Computed values

PBEsol gives yttrium-doped HfO2 in the polar Pca2_1 phase, Y on 12.5% of cation sites with compensating V_O on 3.12% of O sites (εxx = εyy = +2% referred to the polar phase's (001) plane, this phase's own lowest-energy orientation, one SQS realization, Hf28Y4O62) (remark: not checked against measurements) an energy relative to the polar orthorhombic Pca2_1 film of -15.7 meV per formula unit.